Task: estimate the DD-r²SCAN result for the B–vacancy complex (BSi–VSi) in Si-I (net spin 0 μB at charge +1 and 1 μB at charge 0) (remark: the carrier changes its orbital on the way; such barriers missed their lab check, and real ones can be far lower).
Answer: Marcus electron-capture barrier, q = +1 1.05 eV, classical activation energy for hole capture at charge 0, from the CC diagram 0.01 eV and Marcus activation energy for hole capture by the defect in charge state 0 0.01 eV

Task: estimate the DFT-HSE06 result for Ru incorporated on the Hf sublattice (RuHf) in monoclinic HfO2 (net spin 2 μB at charge 0 and 1 μB at charge -1) (remark: the host also self-traps holes; such barriers missed their lab check, and real ones can be far lower).
Answer: Marcus activation energy for hole capture by the defect in charge state -1 1.08 eV